Simulation summary

zinc-blende GaAs (F-43m), Ga on As's site, charge +1, spin 3/2, about Td symmetry, nucleus: As with 4 Ga at 2.44 to 2.47 Å, 4.03 Å from the atom with the most spin, mean of 12 alike; HSE06 hybrid DFT (remark: the ground state is unsure; the isotropic part lacks core polarization; in a test radical the isotropic part was over 25% off the all-electron value); ⁷⁵As hyperfine principal component A<sub>1</sub> (ordered by increasing magnitude) 2.27 MHz; intermediate-magnitude principal value of the ⁷⁵As hyperfine tensor 2.58 MHz; arsenic-75 hyperfine tensor eigenvalue with the largest absolute value 23.3 MHz